Formula, Space group, System, Method, Remark, Result
NbFeGe, Pnma, "(010) surface, 7.6 Å film", hybrid DFT (HSE06), -, density of states N(E) averaged over approximately E_F ± 0.2 eV 0.317 states/eV per atom; degree of spin polarisation around E_F -18.42 %; largest local magnetic moment (spin contribution) 3.228 Bohr magnetons
orthorhombic MnAl6, -, -, TASK, -, density of states N(E) averaged over approximately E_F ± 0.4 eV 0.267 states/eV per atom
SrPb2O2Cl2, C2/m, "neutral Li interstitial (Li_i), 28-atom cell, from the pure elements", rSCAN, doubtful: it includes the strain energy of another functional's geometry, energy of formation -0.25 eV
Ag7Cu2, C2/m, "neutral missing Ag atom (V_Ag) (site 3 of 4), 36-atom cell", BEEF-vdW, -, density of states N(E) averaged over approximately E_F ± 0.4 eV 0.284 states/eV per atom
δ-SrSiO3, -, "Lu at the Sr position (Lu_Sr) (site 3 of 3), 1 in 6", PBEsol+D3(BJ), "doubtful: the moment doesn't fit the electron count, so bands are partly filled on this k-mesh", net μ_spin per cell 0.889 Bohr magnetons; largest local magnetic moment (spin contribution) 0.436 Bohr magnetons
NaBaSrO6I, F-43m, -, DFT (r2SCAN), doubtful: it includes the strain energy of another functional's geometry, mixing energy relative to NaBa2O6I and NaSr2O6I in the Fm-3m structure 6.767 meV/atom
TiIrCoSi(110) slab, F-43m, 4.2 Å film, DFT (r2SCAN), not the ground state, magnetization M 0.11 μ_B/atom
Zr6RhSn, Pm-3, "neutral missing Rh atom (V_Rh), 32-atom cell", rVV10, -, density of states N(E) averaged over approximately E_F ± 0.4 eV 1.133 states/eV per atom
Zr4C2SbS, P-6m2, "Hf substituting for Zr (site 1 of 2), 1 in 16", DFT (r2SCAN), -, unit-cell edge length a 3.436 Å; c 13.09 Å; mean dopant-site bond length (CN = 3) 2.293 Å; relative change in volume per atom -0.244 %
AgSeO3, P-1, "sheet, 1 layer", rev-vdW-DF2, -, formation energy from the elements -0.51 eV atom⁻¹
MgHf2S4(001) slab, C2/m, 5.5 Å film, DFT (PBEsol), -, E_vac − E_F 5.30 eV
CaNb2O6, C2/m, -, hybrid DFT (HSE06), -, theoretical minimum direct band gap 5.368 eV; hole effective mass (harmonic mean over directions) 1.372 m_e
LaCu2GeSi, I4mm, "Sb at the Si position (Sb_Si), 1 in 5", DFT (r2SCAN), -, ΔE_sub -0.04 eV
TaNi4Ga(100) slab, C2/m, 4.2 Å film, hybrid DFT (HSE06), -, density of states N(E) averaged over approximately E_F ± 0.2 eV 0.355 states/eV per atom
Ca3PtAl3Sn2, -, "(10-10) slab, about 12 Å thick (on the ordered crystal's own axes), with Li for the outermost Ca", DFT (r2SCAN), -, E_vac − E_F 4.28 eV
KSnBr3, Cmcm, "neutral interstitial K (K_i), 30-atom cell", hybrid DFT (HSE06), -, theoretical max. energy gap near E_F 2.771 eV; theoretical HOMO-LUMO gap 0.000 eV